Calculated properties

Compound, Functional, Interface separation energy [J/m^2], Smallest cross-interface atomic separation [Å], Interface dipole [eV]
"CuGaSe2(101) with a ThO2(110) overlayer, fit 2", r2SCAN+rVV10, 0.725, 1.82, -1.73
KLuS2(0001) with an YF3(101) overlayer, r2SCAN+rVV10, 0.317, 2.62, 1.30